Computed values

When LaIr2 (Fd-3m) (biaxially strained by -4.5% in the (001) plane, cell otherwise fixed) is calculated with DFT (PBE), the mean nearest-neighbour (NN) spacing is 2.767 angstrom, the shortest center-to-vertex distance in the Ir coordination polyhedron is 2.612 angstrom and the first-shell Ir bond distance (max.) is 2.674 angstrom.

We ran TPSS on Mg2SSe (P3m1) and found that its volume is 24.8 A^3/atom.

We ran DFT (PBE) on Sr3CaSe4 (Cmmm) and found that its harmonic mean of the directional hole effective masses is 0.427 m_0, its shear modulus (VRH average) is 28.02 GPa and its modulus of elasticity (Hill average) is 69.04 GPa.

When Ta3NbTi2C6 (C2) (5 GPa) is calculated with optB88-vdW, the theoretical band gap is 0.00 eV.

When InAlO3 (R32) is calculated with DFT (PBEsol), the electron effective mass is 0.26 m_0.

When fcc Pt (1.5 GPa) is calculated with DFT (PBEsol), the lattice constant a is 3.910 angstrom, the calculated density is 21.68 g/cc, the mean nearest-neighbour (NN) spacing is 2.765 angstrom, the shortest center-to-vertex distance in the Pt coordination polyhedron is 2.765 angstrom, the first-shell Pt bond distance (max.) is 2.765 angstrom and the relative volume variation is -0.509 %. Experimentally, Pt (Fm-3m) at ambient pressure has a density of 21.4 g/cm³ (at STP). Experimentally, Pt (fcc, Fm-3m) at ambient pressure has a = 3.924 Å.

We ran DFT (PBE) on CuAu-ordered GaAlN2 (P-4m2) and found that its theoretical band gap is 2.65 eV.

When PbSrTi2O6 (Pmm2) is calculated with DFT (PBEsol) (remark: doubtful: it includes the strain energy of another functional's geometry), the formation enthalpy is -2.82 eV per atom.

We ran DFT (PBEsol) on Co2GaAl (P4/mmm) (+1.6% biaxial strain in the (100) plane) and found that its volume is 11.7 A^3/atom.

We ran DFT (LDA) on CaHfCo5Ni5 (Cmm2) (under uniaxial strain of -3.6% in the [010] direction) and found that its theoretical band gap is 0.00 eV.

We ran DFT (PBE) on Ba2OTe (R-3m) (-0.75% biaxial strain in the (11-20) plane) (remark: without LO-TO splitting) and found that its highest Γ-point phonon frequency is 214 cm⁻¹.

When Mo4SSeTe6 (Pm) (+1.5% uniaxial strain along [010]) is calculated with rev-vdW-DF2, the electron effective mass is 0.59 m_0.

When SiO2 (C2) is calculated with GLLB-SC (remark: doubtful), the harmonic mean of the directional hole effective masses is 4.582 m_0.

When HfTa3Cr2C6 (C2) (no spin) is calculated with DFT (PBEsol), the volume is 10.4 A^3/atom.

We ran DFT (PBEsol) on ZrMoP2 (Imm2) (under uniaxial strain of +0.5% in the [001] direction) and found that its first-shell P bond distance (max.) is 2.620 angstrom and its mean ε_trans is -0.149 %.

We ran SCAN on Al2NAs (P-4m2) and found that its electronic DOS in a window of about ±0.2 eV centered on the Fermi energy is 0.165 states/eV per atom and its ⟨v_F⟩ is 4.348 10⁵ m/s.